compound & case & theory & remark & C_Q (e²qQ/h) of ¹¹⁵In [MHz] \\
\hline
amorphous InGaZnO₄ with a low mass density of 5.24 g cm⁻³ & In atom (bonded to 4 O and 1 H; to 5 O without the defect; 2.09 Å from the defect) at interstitial H (charge -1; as H on metal; nearest metals In at 1.9 Å, In at 2.1 Å, Ga at 3.1 Å, Ga at 3.1 Å and Zn at 3.4 Å) & HSE06 on r2SCAN geometries & such values missed their lab check, which had only other elements; a learned potential made the glass; usually not the lowest form at this charge & -242 \\